Calculated properties

Calculations on Li2PdH2 (I4/mmm) (r2SCAN structure) with HSE06 + Boltzmann transport with a constant mean free path (remark: the same calculation in r2SCAN missed its lab check; so anisotropic that a polycrystal's value can lie far from the mean) yield an ordinary low-field Hall coefficient RH for B ∥ a at 295 K (negative for electrons) of -5.95 ×10⁻¹⁰ m³/C, an ordinary weak-field Hall coefficient at 295 K with the field along the c axis (negative for electron-like carriers) of -7.87 ×10⁻¹⁰ m³/C and a direction-averaged ordinary low-field Hall coefficient RH at 295 K (negative for electrons) of -6.59 ×10⁻¹⁰ m³/C. With optB88-vdW//rev-vdW-DF2, we obtain for the reaction Cu(hfac)2* → Cu(hfac)* + hfac* on Al-terminated θ-CuAl2(001) precovered with 2.7 C2H5 per nm² (1.83 nm² cell, hfac: hexafluoroacetylacetonate) (remark: the same calculation in rev-vdW-DF2 missed its lab check on clean surfaces' barriers; the surface itself rearranges; it may split as it lands; DFT didn't follow the whole path) an activation energy from the adsorbed reactant of 0.28 eV. Calculations on Cl atom elimination from CHClI2 upon gas-phase electron capture to leave the CHI2⁻ anion with CCSD(T)//ωB97X-D3(BJ) (remark: not checked against measurements) yield a minimum energy thermochemically required for the reaction at 0 K of 1.13 eV. With r²SCAN+rVV10, we obtain for an adsorbed copper cluster of 6 atoms on graphene (unreacted with the surface) (remark: this method missed its lab check; the flat form may be barely stable, or a saddle; the flat form isn't level) an energy of the heaped or upright form less the flat-lying form of -0.19 eV. With HSE06 on r²SCAN geometries, we obtain for a Zn atom (neighbours O at 1.93, 1.96 and 2.02 Å; nearest metal Zn at 2.99 Å; 2.16 Å from the defect) at an O vacancy (charge +1; the missing O was bonded to 1 In, 1 Ga and 2 Zn; nearest metals Ga at 1.8 Å, Zn at 2.2 Å, In at 2.5 Å, Zn at 2.6 Å and Zn at 3.2 Å) in a-InGaZnO (In:Ga:Zn = 1:1:4) (remark: a learned potential made the glass; this form is never the stable one in HSE06) a spin-up minus spin-down s-electron count in the atomic PAW sphere of 0.021 electrons, a p-orbital spin population in the atom's PAW sphere of 0.020 electrons and a nd↑ − nd↓ in the atom's PAW sphere of 0.005 electrons. Calculations on Mg(Hf)-F(O) in monoclinic HfO2 (charge -1, on the O site with 3 Hf at 2.04 to 2.14 Å, atom: Hf with 6 O at 2.03 to 2.22 Å and 1 F at 2.13 Å, 2.1 Å from the defect) with r²SCAN ΔSCF (remark: such values missed their lab check, which had only other elements; the frozen core may make Hf's shifts 10 to 20% too large) yield a Hf 4f binding energy shift with respect to the pristine bulk of 0.15 eV, an initial-state contribution to the Hf 4f core-level shift relative to the perfect crystal of 0.12 eV and a final-state contribution to the Hf 4f core-level shift relative to the perfect crystal of 0.03 eV. Calculations on α-PbO2-type TiO2 with 4 Al for Ti and 2 O vacancies in 12 formula units (one quasi-random cell, stress-free, space group P1) with HSE06 on r²SCAN+rVV10 geometries (remark: not checked against measurements; the α-PbO2-type cell is partly reconstructed; the α-PbO2-type cell's phonons weren't tested) yield a calculated Eg of 4.8 eV. With PBEsol on HSE06 geometries, we obtain for V(N)-B(Si) in beta-Si3N4 (charge +1, spin 1/2, on the N site with 3 Si at a mean 1.73 Å, about Cs symmetry, nucleus: Si with 4 N at 1.72 to 1.75 Å, 2.98 Å from the atom with the most spin, mean of 2 alike) (remark: this charge is never the stable one) an atomic spin population (Voronoi partitioning) of 0.004 electrons.